compound	case	theory	remark	result
amorphous mixed oxide of indium, gallium and zinc in the atomic proportions 10:1:1	O atom (bonded to 4 In; 3.96 Å from the defect) at an O vacancy (charge 0; the missing O was bonded to 4 In; nearest metals In at 1.7 Å, In at 2.3 Å, In at 2.6 Å, In at 2.7 Å and Ga at 3.4 Å)	r²SCAN	such values missed their lab check; a learned potential made the glass; it may ionize in a larger cell; the sign means little, as η is near 1	¹⁷O C_Q 2.40 MHz; quadrupolar asymmetry 0.90
a 6-atom In cluster on Si(111), with one H on each top Si atom	lowest flat-lying form	r²SCAN+rVV10	the flat form may be barely stable, or a saddle	min. d(In–In), intracluster 2.95 Å; min. distance to a surface hydrogen atom 2.22 Å; Bader net charge on the supported cluster (positive = electron-deficient) 0.61 e; sum of the Hirshfeld spin moments of the cluster atoms 0.0 μ_B; E_adh (vs. isolated cluster at its as-adsorbed geometry, positive if bound) 1.25 eV
O-terminated TiN(111) with 1 ML O on the sites of the next N layer and H on 1/3 of the O atoms	reaction O-H* + MoCp2H2 → O-MoH2(C5H5)* + CpH (MoCp2H2 = bis(cyclopentadienyl)dihydridomolybdenum), A = 0.93 nm², P = 10 Pa	transition-state theory on optB88-vdW//r²SCAN+rVV10	r2SCAN+rVV10 missed its lab check on sticking probabilities; a higher saddle may lie on the way; a lower path may exist; with estimated vibrations	log10 of the net rate per site in s⁻¹ at 150 °C, for this reaction in the absence of competing ones -16.0; log10 of the net rate per site in s⁻¹ at 250 °C, for this reaction in the absence of competing ones -13.1; log10 of the net rate per site in s⁻¹ at 350 °C, for this reaction in the absence of competing ones -11.1; log10 of the net rate per site in s⁻¹ at 450 °C, for this reaction in the absence of competing ones -9.6
rutile TiO2 with 1 In for Ti and 1 V for Ti in 8 formula units	lowest arrangement found, stress-free, space group P1	GGA-PBEsol	not checked against measurements	lowest optical phonon frequency ω(Γ) for the 24-atom cell with no LO-TO correction 87 cm-1; highest Γ-point optical phonon frequency (24-atom cell, without LO-TO splitting) 822 cm-1